DFT results

At the HSE06 level, an added Mg atom (bonded to 5 O at 1.95 to 2.17 Å; 2.3 Å into the amorphous InGaZn4O7 from the interface) at Mg on Zn's site with added H (charge +1; 2.2 Å into the amorphous InGaZn4O7 from the interface) in a stack of amorphous Al2O3 on an amorphous InGaZn4O7 substrate (remark: one small model of the interface) shows a ground-state IAO charge of Mg of 1.62 e.